First-principles data

r2SCAN+D4 gives an ordered InP₀.₅As₀.₅(112̄0) slab (R3m) (4.2 Å film) (remark: doubtful: it includes the strain energy of another functional's geometry) a surface energy of 0.6 J m-2.